Computed values

With HSE06, we obtain for Sc2Co2Al in Immm a bulk modulus of 126 GPa.